Calculations on the decomposition of the OH adsorbate to H and O adatoms on mixed N/Ti-terminated TiN(100) with r2SCAN+rVV10//rev-vdW-DF2 (remark: not checked against measurements) yield a reaction energy (each species adsorbed separately) of 0.41 eV.
With RPBE//r2SCAN+rVV10, we obtain for the reaction MoO2Br2 → MoO2Br* + Br* on clean ruthenium (0001) surface (1.01 nm² cell) (remark: not checked against measurements) a reaction energy (from the separated reactants to the adsorbed products) of -1.99 eV.
With rev-vdW-DF2, we obtain for the MoO2Cl2* + H* → MoO2Cl* + HCl* step on the (110) surface of Mo (remark: this method puts whole depositions too far uphill) a reaction energy (each species adsorbed separately) of 2.11 eV.
Calculations on the reaction N-H* + MoO2Br2 → N-MoO2Br* + HBr at a full inhibitor layer of acetylacetone (enol) (bound by Hacac + NH2* → C5H7O2* + NH3; 3.4 per nm²) on a-Si3N4 with an areal density of 4.3 per nm² for NH2 and 4.3 per nm² for NH (1.16 nm² cell) with r2SCAN+rVV10 (remark: not checked against measurements; its edge-sharing tetrahedra may be unusually reactive; one patch of a glass that a learned potential made; other bonds change too; the separated products may be too high; the slab has a lower form) yield a reaction energy (from the separated reactants to the separated products) of 0.86 eV.